DFT results

formula & space group & system & functional & remark & maximum zone-center phonon frequency (no LO-TO splitting) [1/cm] \\
\hline
OsTi$_{3}$ & Immm, no. 71 & - & GGA-PBEsol & without LO-TO splitting & 292 \\
HfS$_{3}$TeZr & P3m1, no. 156 & -1% biaxial strain in the (0001) plane & r2SCAN+rVV10 & without LO-TO splitting & 331 \\
MnRu$_{2}$Sc$_{2}$Sn & P$\bar{3}$m1, no. 164 & - & GGA-PBEsol & without LO-TO splitting & 257 \\
Mo2Ru3Ni & P-6m2 & - & HSE & without LO-TO splitting & 292 \\